Computed values

With rev-vdW-DF2, we obtain for MoWTe4 in P-6m2 a lattice constant a of 3.535 Å and a lattice constant c of 14.09 Å.
Calculations on the (101) surface plane of tetragonal Bi2O2Se in I4/mmm, #139 (11.1 Å thick layer) with optB88-vdW (remark: doubtful: it includes the strain energy of another functional's geometry) yield a surface energy of 0.7 J/m².
Calculations on S substituting for N (site 1 of 2) in Hf2CN in P2/m (1 in 6) with SCAN (remark: doubtful: it includes the strain energy of another functional's geometry) yield a substitution energy of 2.5 eV.
With DFT (PBE), we obtain for the (11-20) surface of TaNbC in P3m1 (9.3 Å film) a density of states within about 0.2 eV of the Fermi level of 0.578 states/eV per atom.
Calculations on cubic TiH in Fm-3m, #225 with DFT-LDA yield a density of states within about 0.4 eV of the Fermi level of 0.894 states/eV per atom.
With DFT (PBE), we obtain for TiIrSi2 in Pmc21 a lattice constant a of 3.862 Å, a lattice constant b of 4.677 Å, a lattice constant c of 6.365 Å, a density of 8.557 g/cm³, a mean distance to the nearest neighbour of 2.411 Å and a shortest distance between two atoms of 2.406 Å.
Calculations on the (110) surface of Cu4OS in P-43m (6.4 Å film) with PBE+U yield an ionization potential of 5.3 eV.
Calculations on O substituting for N in TaNbN2 in P-6m2 (1 in 24) with DFT (PBEsol) yield a substitution energy of -0.5 eV.